{"formula": "Ba2OsBiO6", "sg": "R-3, No. 148", "case": "-0.75% uniaxial strain along [1-100]", "xc": "HSE06", "remark": "not the ground state", "magnetic moment [Bohr magnetons per atom]": 0.30}